{"compound": "Y2Au4InGa3", "space_group": "P-4m2", "method": "r²SCAN", "nearest neighbours (Au–Ga) [Å]": 2.45, "nearest neighbours (Au–In) [Å]": 2.71, "nearest neighbours (Y–Ga) [Å]": 3.25}
{"compound": "Ti3Pt2Ga", "space_group": "No. 123", "method": "r²SCAN", "nearest neighbours (Ti–Pt) [Å]": 2.76, "nearest neighbours (Ga–Ga) [Å]": 2.82}
{"compound": "Sn3Te", "space_group": "No. 123", "method": "r²SCAN+rVV10", "nearest neighbours (Sn–Sn) [Å]": 3.08, "nearest neighbours (Sn–Te) [Å]": 3.08}
{"compound": "CsCdSb", "space_group": "No. 129", "method": "r²SCAN+rVV10", "nearest neighbours (Cd–Sb) [Å]": 2.97, "nearest neighbours (Cs–Sb) [Å]": 3.77}
{"compound": "DyCu3Mn4O12", "space_group": "No. 204", "method": "r²SCAN+U", "nearest neighbours (Mn–O) [Å]": 1.92, "nearest neighbours (Cu–O) [Å]": 1.96, "nearest neighbours (Dy–O) [Å]": 2.51}
{"compound": "Ca2Sb2O6(O2)", "space_group": "No. 2", "method": "r²SCAN", "nearest neighbours (O–O) [Å]": 1.44, "nearest neighbours (Sb–O) [Å]": 1.89, "nearest neighbours (Ca–O) [Å]": 2.26}
{"compound": "Rb4Ce3UTe8", "space_group": "No. 166", "method": "r²SCAN+rVV10", "nearest neighbours (U–Te) [Å]": 3.20, "nearest neighbours (Ce–Te) [Å]": 3.21, "nearest neighbours (Rb–Te) [Å]": 3.64}
{"compound": "Sc4SnSbN", "space_group": "No. 63", "method": "r²SCAN", "nearest neighbours (Sc–N) [Å]": 2.18, "nearest neighbours (Sc–Sn) [Å]": 2.98, "nearest neighbours (Sc–Sb) [Å]": 2.99}
{"compound": "ZnGa2Te2S2", "space_group": "No. 5", "method": "r²SCAN+rVV10", "nearest neighbours (Ga–S) [Å]": 2.31, "nearest neighbours (Zn–S) [Å]": 2.39, "nearest neighbours (Ga–Te) [Å]": 2.58}
{"compound": "NbMoAl6", "space_group": "No. 123", "method": "r²SCAN", "nearest neighbours (Al–Al) [Å]": 2.70, "nearest neighbours (Mo–Al) [Å]": 2.70, "nearest neighbours (Nb–Al) [Å]": 2.70}
{"compound": "BaOsTeO6", "space_group": "No. 149", "method": "r²SCAN", "nearest neighbours (Te–O) [Å]": 1.98, "nearest neighbours (Os–O) [Å]": 2.00, "nearest neighbours (Ba–O) [Å]": 2.71}
{"compound": "FeIr3", "space_group": "No. 44", "method": "r²SCAN", "nearest neighbours (Fe–Ir) [Å]": 2.64, "nearest neighbours (Ir–Ir) [Å]": 2.66}
{"compound": "Li6BrCl5", "space_group": "No. 12", "method": "r²SCAN", "nearest neighbours (Li–Cl) [Å]": 2.51, "nearest neighbours (Li–Br) [Å]": 2.66}
{"compound": "Rh2NbAl", "space_group": "P4/mmm", "method": "r²SCAN", "nearest neighbours (Rh–Al) [Å]": 2.57, "nearest neighbours (Rh–Nb) [Å]": 2.79}
{"compound": "Sc3ZrPd2", "space_group": "No. 123", "method": "r²SCAN", "nearest neighbours (Sc–Pd) [Å]": 2.83, "nearest neighbours (Sc–Zr) [Å]": 3.19}
{"compound": "Ba2SeBr2", "space_group": "R-3m", "method": "r²SCAN+rVV10", "nearest neighbours (Ba–Br) [Å]": 3.19, "nearest neighbours (Ba–Se) [Å]": 3.34}
{"compound": "VCrRh2", "space_group": "No. 123", "method": "r²SCAN", "nearest neighbours (Cr–Rh) [Å]": 2.64, "nearest neighbours (V–Rh) [Å]": 2.64}
{"compound": "Ti5MoPd4", "space_group": "No. 123", "method": "r²SCAN", "nearest neighbours (Ti–Pd) [Å]": 2.70, "nearest neighbours (Ti–Mo) [Å]": 2.71}
{"compound": "Li3AlMo2O6(AsO4)2", "space_group": "No. 2", "method": "r²SCAN", "nearest neighbours (As–O) [Å]": 1.68, "nearest neighbours (Mo–O) [Å]": 1.71, "nearest neighbours (Al–O) [Å]": 1.86, "nearest neighbours (Li–O) [Å]": 2.01}
{"compound": "Ca2ZnGa3", "space_group": "Fmmm", "method": "r²SCAN", "nearest neighbours (Zn–Ga) [Å]": 2.52, "nearest neighbours (Ga–Ga) [Å]": 2.54, "nearest neighbours (Ca–Zn) [Å]": 3.17, "nearest neighbours (Ca–Ga) [Å]": 3.18}
{"compound": "Ba2(C2O4)2·7H2O", "space_group": "No. 15", "method": "r²SCAN+rVV10", "nearest neighbours (H–O) [Å]": 0.97, "nearest neighbours (C–O) [Å]": 1.25, "nearest neighbours (Ba–O) [Å]": 2.79}
{"compound": "Ti4GaC2Sb", "space_group": "P-6m2", "method": "r²SCAN", "nearest neighbours (Ti–C) [Å]": 2.13, "nearest neighbours (Ti–Ga) [Å]": 2.83, "nearest neighbours (Ti–Sb) [Å]": 2.89}
{"compound": "BaAg8Zn4", "space_group": "No. 139", "method": "r²SCAN", "nearest neighbours (Zn–Zn) [Å]": 2.63, "nearest neighbours (Ag–Zn) [Å]": 2.73, "nearest neighbours (Ag–Ag) [Å]": 2.82, "nearest neighbours (Ba–Ag) [Å]": 3.36}
{"compound": "K3Sr2OsO6", "space_group": "No. 12", "method": "r²SCAN", "nearest neighbours (Os–O) [Å]": 2.02, "nearest neighbours (Sr–O) [Å]": 2.49, "nearest neighbours (K–O) [Å]": 2.64}
{"compound": "CoAs2O6", "space_group": "P-31m", "method": "r²SCAN+U", "nearest neighbours (As–O) [Å]": 1.83, "nearest neighbours (Co–O) [Å]": 2.14}
{"compound": "HfTaNb3", "space_group": "No. 63", "method": "r²SCAN", "nearest neighbours (Ta–Nb) [Å]": 2.83, "nearest neighbours (Nb–Nb) [Å]": 2.87, "nearest neighbours (Hf–Nb) [Å]": 2.90}
{"compound": "Mg2CoF6", "space_group": "No. 146", "method": "r²SCAN+U", "nearest neighbours (Mg–F) [Å]": 1.96, "nearest neighbours (Co–F) [Å]": 2.00}
{"compound": "NbW2", "space_group": "P-3m1", "method": "r²SCAN", "nearest neighbours (Nb–Nb) [Å]": 2.77, "nearest neighbours (W–W) [Å]": 2.77}
{"compound": "Cs2PIBr6", "space_group": "No. 225", "method": "r²SCAN+rVV10", "nearest neighbours (P–Br) [Å]": 2.43, "nearest neighbours (I–Br) [Å]": 3.21, "nearest neighbours (Cs–Br) [Å]": 4.01}
{"compound": "ZrCoIr2", "space_group": "No. 123", "method": "r²SCAN", "nearest neighbours (Co–Ir) [Å]": 2.74, "nearest neighbours (Zr–Ir) [Å]": 2.74}
{"compound": "Ba2Np2O7", "space_group": "No. 74", "method": "r²SCAN", "nearest neighbours (Np–O) [Å]": 2.02, "nearest neighbours (Ba–O) [Å]": 2.57}
{"compound": "Ni5Pt6Ga", "space_group": "No. 71", "method": "r²SCAN", "nearest neighbours (Ni–Pt) [Å]": 2.60, "nearest neighbours (Pt–Ga) [Å]": 2.64}